Within DFT-r2SCAN, InGaMgO4 (R3m) (+3% biaxial strain in the (0001) plane, other dimensions held) is found to have a calculated electronic band gap of 2.3 eV. W2Mo2Se7Te (Pm) (+0.75% biaxial strain in the (100) plane) was studied in HSE06@PBE, where its calculated electronic band gap equals 1.3 eV.